Simulation summary

Formula  System  Functional  Remark  Log10 of the uptake rate on Cu(111) over that on SiOCH (150 °C)  Log10 of the uptake rate on Cu(111) over that on SiOCH (250 °C)
clean Cu(111) vs. SiOCH modelled as methylated a-SiO2 with 2.8 Si-CH3/nm² and 1.4 OH/nm²  initial uptake of RuO4 after the inhibitor 1-hexyne (100 Pa; a full layer wherever it stays), gas-phase precursor at a pressure of 10 Pa  transition-state theory on optB88-vdW//r²SCAN+rVV10 (no better than guessing on published processes)  r2SCAN+rVV10 missed its lab check on sticking probabilities; first steps on ideal surfaces, not a film's selectivity; one patch of a glass that a learned potential made; the slab may have a lower form; this approach missed its lab check on selectivity; uptake on Cu(111) is rough; uptake on SiOCH may be too low  12.0  4.2